{"formula": "Br₃CdTl(010) surface", "sg": "Pnma", "case": "film thickness 4.1 Å", "xc": "HSE06", "ionization potential [eV]": 7.29}
{"formula": "Br₂ClTl₃", "sg": "C2/m", "case": "S incorporated on the Cl sublattice (S_Cl), sublattice concentration 1/5", "xc": "HSE06", "remark": "doubtful: this method may have relaxed the cell to another structure than the given one", "substitution energy [eV]": 2.86}
{"formula": "YSc2H3I6", "sg": "Cm", "xc": "HISS+SOC", "theoretical band gap [eV]": 3.19}
{"formula": "As₂SSc₃", "sg": "Immm", "xc": "PET-MAD-S 1.6 (machine-learned potential)", "bulk modulus [GPa]": 85}
{"formula": "PS₃Zn", "sg": "R3̄", "case": "atomically thin sheet, 4 layers thick", "xc": "r2SCAN+D3(BJ)", "cleavage energy [J/m²]": 0.32}
{"formula": "Ta₈Zn(100) surface", "sg": "I4/mmm", "case": "film thickness 9.6 Å", "xc": "r2SCAN+SOC", "work function [eV]": 3.89}
{"formula": "AgCl₆FrKSc", "sg": "F4̄3m", "xc": "TPSS", "remark": "doubtful: the cell and its end members may not have kept one structure", "energy of mixing from Fr2ScAgCl6 and K2ScAgCl6 in the Fm-3m structure [meV/atom]": 1.904}
{"formula": "STeW(001) surface", "sg": "F4̄3m", "case": "film thickness 5.1 Å", "xc": "HSE06", "remark": "doubtful", "electron affinity [eV]": 4.51}
{"formula": "CrMoO₈Sr₄", "sg": "Cmmm", "xc": "AM05", "net moment [μB per atom]": 0.14}
{"formula": "AgHfTa", "sg": "P4/nmm", "xc": "r2SCAN+SOC", "density of states within about 0.4 eV of the Fermi level [states/eV per atom]": 0.794}
{"formula": "Au₃Ca₃Mg₂", "sg": "P6₃/mcm", "case": "neutral Au-on-Mg antisite (Au_Mg), supercell of 32 atoms", "xc": "r2SCAN+SOC", "density of states within about 0.4 eV of the Fermi level [states/eV per atom]": 0.471}
{"formula": "Ge₃Se₅Sn₃Te", "sg": "Cm", "case": "Sb incorporated on the Ge sublattice (Sb_Ge) (next to 5 Se and 1 Te), with 11.1% antimony", "xc": "PBEsol", "lattice constant a [Å]": 18.13, "lattice constant b [Å]": 4.095, "lattice constant c [Å]": 8.386, "mean distance from the doped site to its 6 nearest neighbours [Å]": 2.929, "change in volume per atom [%]": 0.927}
{"formula": "Co₅GeMn₆", "sg": "Cmmm", "xc": "PBEsol", "lowest optical phonon at the zone centre (negative if imaginary) [cm⁻¹]": 107.9}
{"formula": "Co₂Nb₂TiW", "sg": "I4mm", "xc": "SevenNet-0 (machine-learned potential)", "energy of formation [eV per atom]": -0.17}
{"formula": "BaInO₅Ta", "sg": "C2/c", "xc": "HSE12s", "theoretical band gap [eV]": 4.53}
{"formula": "SSc₂Se₅Zr₂", "sg": "Pm", "xc": "r²SCAN", "transverse speed of sound in a polycrystal [km/s]": 2.749, "elastic Debye temperature [K]": 313.3}